{"compound": "Ba2Ag3In4Sn", "space_group": "P-4m2", "method": "r2SCAN", "energy of formation [eV/atom]": -0.41}
{"compound": "TiCr₂Pt₉", "space_group": "P4/mmm, tetragonal", "method": "r2SCAN", "nearest neighbours (Cr–Pt) [Å]": 2.72, "nearest neighbours (Pt–Pt) [Å]": 2.74, "nearest neighbours (Ti–Pt) [Å]": 2.74}